First-principles data

When Zr<sub>3</sub>S<sub>3</sub>Se<sub>2</sub>Te in No. 156 (-2.4% biaxial strain in the (0001) plane, other dimensions held) is calculated with r2SCAN+D3(BJ), the lowest optical phonon frequency at Γ (imaginary shown as negative) is 24.32 cm^-1. When Ti<sub>2</sub>Pt<sub>2</sub>Ag<sub>2</sub>InAl in No. 115 is calculated with r2SCAN meta-GGA, the lowest optical phonon frequency at Γ (imaginary shown as negative) is 57.92 cm^-1. We ran r2SCAN+rVV10 on ZrRu2N3 in P4/mmm and found that its formation energy from the elements is -0.29 eV atom⁻¹. When ScIn<sub>2</sub>N<sub>3</sub> in No. 44 is calculated with DFT (PBEsol) (remark: doubtful), the orientationally averaged electronic relative permittivity ε<sub>r</sub>,∞ is 7.202 and the mean long-wavelength refractive index is 2.684.